Computed values

According to one-shot HSE06 on r2SCAN+rVV10 orbitals and geometries, a polar o-phase (Pca21) HfO2 (111) film with 8 layers of metal ions and vacuum on both sides (4 adsorbed H2O per face in a 45 Å² cell, negative face given 1 H⁺ taken from the positive face, polar direction c) (remark: not checked against measurements; some molecules are loosely bound and turn easily; sensitive to the arrangement of H; the k-mesh can miss a band edge) has an ionization energy I at the face with positive polarization charge of 6.94 eV and an IP on the negative side of the polarization of 5.75 eV.
According to r2SCAN+rVV10, a free-standing (110) film of 12 cation layers cut from tetragonal (P42/nmc) ZrO2 (indexed on a 3.6 × 3.6 × 5.2 Å cell, bare) (remark: not checked against measurements; it may have no barrier to the lower form; only metastable; the k-mesh can miss a band edge) has an average ionization potential of the two surfaces of 7.46 eV, an electron affinity χ (two-surface average) of 3.56 eV and a calculated Eg (counting any surface states) of 3.9 eV.
At the one-shot HSE06 on r2SCAN+rVV10 orbitals and geometries level, a free-standing (010) film of 7 cation layers cut from monoclinic (P21/c) Hf0.5Zr0.5O2 (Hf and Zr in alternate planes, bare) (remark: not checked against measurements; the k-mesh can miss a band edge) shows an average ionization potential of the two surfaces of 8.98 eV, an electron affinity χ (two-surface average) of 3.69 eV and a calculated Eg (counting any surface states) of 5.3 eV.